First-principles data

HSE06 + SOC run on Cu2CdO4 (I41/amd, #141), free carriers (electrons) finished: Seebeck coefficient at 900 K (doping 1e+18 per cm³) = -765 μV/K, Seebeck coefficient at 900 K (doping 1e+19 per cm³) = -567 μV/K, Seebeck coefficient at 900 K (doping 1e+20 per cm³) = -370 μV/K, Seebeck coefficient at 900 K (doping 1e+21 per cm³) = -182 μV/K
r2SCAN + SOC run on Ag2SO3 (P21/c, #14), hole transport finished: Seebeck coefficient at 900 K (doping 1e+18 per cm³) = 762 μV/K, Seebeck coefficient at 900 K (doping 1e+19 per cm³) = 564 μV/K, Seebeck coefficient at 900 K (doping 1e+20 per cm³) = 366 μV/K, Seebeck coefficient at 900 K (doping 1e+21 per cm³) = 176 μV/K